Computed values

DFT-PBEsol run on trigonal ordered Mg0.5Zn0.5O (space group P3m1, No. 156), neutral vacancy on the O sublattice (next to 3 Mg and 1 Zn), simulation box of 36 atoms finished: avg. 1NN radial relaxation around the defect (+ outward, − inward) = -0.065 Å, largest atomic shift in the host crystal = 0.304 Å